Si(100)-2×1 fully terminated by H–Si–Si–H dimers, reaction Si-H* + TaCl5 → Si-Cl* + TaHCl4 (ligand's swap with surface hydrogen), 1.18 nm² cell by transition-state theory on rev-vdW-DF2//r2SCAN+rVV10 (remark: not checked against measurements) => common logarithm of the reaction rate in s⁻¹ per open site under 1 Torr of reactant gas at 100 °C -3.1, common logarithm of the reaction rate in s⁻¹ per open site under 1 Torr of reactant gas at 200 °C -2.4, common logarithm of the reaction rate in s⁻¹ per open site under 1 Torr of reactant gas at 300 °C -1.9, common logarithm of the reaction rate in s⁻¹ per open site under 1 Torr of reactant gas at 400 °C -1.6, log10 of the first-order rate constant in s⁻¹ for barrier crossing from the adsorbed state at 100 °C -0.6, log10 of the first-order rate constant in s⁻¹ for barrier crossing from the adsorbed state at 200 °C 2.1
α-quartz SiO₂(0001) slab with 9.7 F nm⁻² on the surface, etch step (*O)2SiF2 + Cl2(g) → (*O)SiClF2 + *OCl (Cl2 breaking the Si-O back bond), 1.44 nm² cell by transition-state theory on RPBE//r2SCAN+rVV10 (remark: r2SCAN+rVV10 missed its lab check on barriers; a lower path may exist) => log10 of the gas-surface reaction rate per open site in s⁻¹ at 1 Torr and 25 °C, gas phase as the initial state -47.4, log10 of the gas-surface reaction rate per open site in s⁻¹ at 1 Torr and 250 °C, gas phase as the initial state -26.2, log10 of the gas-surface reaction rate per open site in s⁻¹ at 1 Torr and 600 °C, gas phase as the initial state -14.8
bare (110) face of InP, reaction Si2H6(g) → SiH3* + SiH3* (dissociative adsorption; SiH3 goes to the In atom and SiH3 to the P atom) at two top atoms that face each other across a trough (bare In and bare P), 1.47 nm² cell by transition-state theory on HSE06-D3(BJ)//r2SCAN+rVV10 (remark: r2SCAN+rVV10 missed its lab check on barriers) => common logarithm of the reaction rate in s⁻¹ per open site under 1 Torr of reactant gas at 400 °C 0.9, common logarithm of the reaction rate in s⁻¹ per open site under 1 Torr of reactant gas at 550 °C 1.0, common logarithm of the reaction rate in s⁻¹ per open site under 1 Torr of reactant gas at 700 °C 1.2, log10 of the first-order rate constant in s⁻¹ for barrier crossing from the adsorbed state at 400 °C 5.5, log10 of the first-order rate constant in s⁻¹ for barrier crossing from the adsorbed state at 550 °C 6.6, log10 of the first-order rate constant in s⁻¹ for barrier crossing from the adsorbed state at 700 °C 7.4
NH₂/NH-terminated β-Si₃N₄(0001) (6.0 and 6.0 nm⁻², respectively), reaction N-Zr(C5H5)(NMe2)2* + N2H4 → N-Zr(C5H5)(NMe2)(NHNH2)* + HNMe2 (co-reactant's ligand exchange; following N-H* + ZrCp(NMe2)3 → N-Zr(C5H5)(NMe2)2* + HNMe2; the grafted Zr is bonded to one NH of the surface), 1.50 nm² cell by transition-state theory on RPBE//r2SCAN+rVV10 (remark: r2SCAN+rVV10 missed its lab check on barriers) => common logarithm of the reaction rate in s⁻¹ per open site under 1 Torr of reactant gas at 100 °C -12.7, common logarithm of the reaction rate in s⁻¹ per open site under 1 Torr of reactant gas at 200 °C -9.7, common logarithm of the reaction rate in s⁻¹ per open site under 1 Torr of reactant gas at 300 °C -7.7, common logarithm of the reaction rate in s⁻¹ per open site under 1 Torr of reactant gas at 400 °C -6.2
unpassivated, adsorbate-free Ge(001) surface, 2×1, reaction AsH3(g) → AsH2* + H* (dissociative adsorption; AsH2 goes to the B atom and H to the Ge atom) at the two atoms of one dimer (bare Ge and bare B), 2.56 nm² cell by transition-state theory on r2SCAN+rVV10 (remark: this method missed its lab check on barriers) => common logarithm of the barrier-crossing frequency per free site, in s⁻¹, from the gas at 1 Torr and 300 °C 3.9, common logarithm of the barrier-crossing frequency per free site, in s⁻¹, from the gas at 1 Torr and 400 °C 3.7, common logarithm of the barrier-crossing frequency per free site, in s⁻¹, from the gas at 1 Torr and 500 °C 3.6, log₁₀ of the first-order rate constant for reaction from the adsorbed state, in s⁻¹, at 300 °C 7.8, log₁₀ of the first-order rate constant for reaction from the adsorbed state, in s⁻¹, at 400 °C 8.6, log₁₀ of the first-order rate constant for reaction from the adsorbed state, in s⁻¹, at 500 °C 9.2
bare monoclinic WO3(001), etch step CF4(g) → CF3 (on 1 O) + F (on 1 W) (CF4 breaking its C-F bond), 1.08 nm² cell by transition-state theory on RPBE//r2SCAN+rVV10 (remark: not checked against measurements; a lower path may exist) => log10 of the gas-surface reaction rate per open site in s⁻¹ at 1 Torr and 25 °C, gas phase as the initial state -52.4, log10 of the gas-surface reaction rate per open site in s⁻¹ at 1 Torr and 250 °C, gas phase as the initial state -29.1, log10 of the gas-surface reaction rate per open site in s⁻¹ at 1 Torr and 600 °C, gas phase as the initial state -16.5
clean bixbyite Y₂O₃(111) surface, etch step CH3Cl(g) → CH3 (on 1 O) + Cl (on 3 Y) (CH3Cl breaking its C-Cl bond), 1.94 nm² cell by transition-state theory on RPBE//r2SCAN+rVV10 (remark: not checked against measurements; a lower path may exist) => log10 of the elementary-step rate per free surface site in s⁻¹ from the gas at p = 1 Torr and T = 250 °C -9.3, log10 of the elementary-step rate per free surface site in s⁻¹ from the gas at p = 1 Torr and T = 600 °C -4.4, base-10 logarithm of the first-order rate constant in s⁻¹ for reaction of the adsorbed reactant at 25 °C -11.1, base-10 logarithm of the first-order rate constant in s⁻¹ for reaction of the adsorbed reactant at 250 °C -0.9
LiF (100) surface, ligand transfer F* + SOCl2 → Cl* + SOFCl, which hands Cl to a top Li atom (originally bonded to 5 F), 1.18 nm² cell by transition-state theory on r2SCAN+rVV10 (remark: this method missed its lab check on barriers; a lower path may exist) => log10 of the gas-surface reaction rate per open site in s⁻¹ at 1 Torr and 150 °C, gas phase as the initial state -9.0, log10 of the gas-surface reaction rate per open site in s⁻¹ at 1 Torr and 250 °C, gas phase as the initial state -7.2, log10 of the gas-surface reaction rate per open site in s⁻¹ at 1 Torr and 350 °C, gas phase as the initial state -5.9, log10 of the first-order rate constant in s⁻¹ for reaction of the adsorbed reactant at 150 °C -1.9, log10 of the first-order rate constant in s⁻¹ for reaction of the adsorbed reactant at 250 °C 0.8, log10 of the first-order rate constant in s⁻¹ for reaction of the adsorbed reactant at 350 °C 2.6